{"compound": "amorphous phase of InGaZnO4 (3 K/ps quench)", "system": "In atom (bonded to 6 O at 2.10 to 2.25 Å), pristine structure from quench run 3", "method": "HSE06 on r2SCAN geometries", "remark": "such values missed their lab check, which had only other elements; a learned potential made the glass", "quadrupole coupling C_Q of ¹¹⁵In [MHz]": -212}
{"compound": "hydroxylated β-Ga2O3(010), with 5.8 terminal OH and 5.8 bridging OH per nm², after replacing 11.6 OH per nm² by Br", "system": "1.37 nm² cell", "method": "r2SCAN+rVV10", "remark": "a rebuilt layer, which a real surface needn't reach; from a provisional projection", "mean Br-Ga ICOHP (added Br bonded to 1 Ga) [eV]": -6.56, "mean Br-Ga bond order ICOBI (added Br bonded to 1 Ga)": 0.96}
{"compound": "cubic Y2O3", "space_group": "Ia-3", "system": "interstitial O, charge +1, spin 1/2, about C1 symmetry, nucleus: O with 4 Y at 2.25 to 2.32 Å, 2.75 Å from the atom with the most spin", "method": "DD-PBE0 on HSE06 geometries", "isotropic ¹⁷O hyperfine coupling a [MHz]": -0.99, "axial ¹⁷O hyperfine coupling b (A∥ = a + 2b) [MHz]": -3.44, "quadrupole coupling eQVzz/h of ¹⁷O [MHz]": -0.82, "net spin on the atom (in its Voronoi cell) [electrons]": 0.018}
{"compound": "reaction 13/6 [Al(N(CH3)2)3]2(g) + TiBr4(g) → Al3Ti(s) + 4/3 AlBr3(g) + 13 CH3NCH2(g) + 13/2 H2(g)", "method": "ωB97M(2) with measured sublimation enthalpies and rev-vdW-DF2's formation energy of the solid", "remark": "the same calculation in ωB97M-V missed its lab check", "reaction enthalpy at 298 K [eV]": 21.28}
{"compound": "Rh", "space_group": "Fm-3m", "system": "hydrostatic tensile loading", "method": "r²SCAN", "remark": "run without spin, though a magnetic state lies lower at the highest stress", "stiffness of the softest long-wavelength acoustic wave (at 6% mean linear strain) [GPa]": 74.4, "stiffness of the softest long-wavelength acoustic wave (at 8% mean linear strain) [GPa]": 61.9}
{"compound": "amorphous HfO2 film surface with an areal OH density of 6.7/nm²", "system": "HfCl4 adsorbed on a full inhibitor layer of ethanethiol (bound by EtSH + OH* → C2H5S* + H2O; 3.3 per nm²), lateral cell area: 1.19 nm²", "method": "transition-state theory on HSE06-D3(BJ)//r2SCAN+rVV10", "remark": "not checked against measurements; one patch of a glass that a learned potential made; with estimated vibrations", "Arrhenius activation energy of molecular desorption (250 °C) [eV]": 1.64, "log10 of the rate constant of molecular desorption in s⁻¹ (150 °C)": -1.3, "log10 of the rate constant of molecular desorption in s⁻¹ (250 °C)": 2.4, "log10 of the rate constant of molecular desorption in s⁻¹ (350 °C)": 4.9}
{"compound": "SiCl2 on an a-SiO2 surface with an OH density of 4.1 nm⁻²", "system": "adsorbed without dissociation, 0.69/nm²", "method": "HSE06-D3//r2SCAN+rVV10", "remark": "the same calculation in r2SCAN+rVV10 missed its lab check; one small patch, and a learned potential made the glass; the surface is metastable, as it has a lower form; at best metastable, as a reacted form is lower in r2SCAN+rVV10", "adsorption energy (negative if bound) [eV]": -1.07}
{"compound": "polar orthorhombic (Pca21) ZrO2 with Pb on 9.38% of the cation sites and compensating vacancies on 4.69% of the O sites", "system": "stress-free, one quasi-random Zr29Pb3O61 cell", "method": "r²SCAN", "remark": "not checked against measurements", "Hill bulk modulus [GPa]": 154, "Hill shear modulus [GPa]": 80}